r2SCAN predicts that S replacing Cu at the coincident-site interface formed by Al-terminated θ-CuAl2(001) and N-terminated WC-type TaN(0001) (solute on an Cu site 2.6 Å from the interface, one per 1.08 nm², 3:15 cell match, 15° rotation, TaN strain 0.1% and -3.7%) (remark: not checked against measurements; an idealized interface, with no sites tried inside the TaN) has a segregation energy from its most stable form, off the lattice sites beside an empty Cu site, in bulk CuAl2 (negative if bound) of -1.55 eV.